First-principles data

compound	space group	case	functional	computed direct gap Eg,dir [eV]
BaSnF4	P4/nmm	sheet, 2 layers	PBE+D3(BJ)	3.442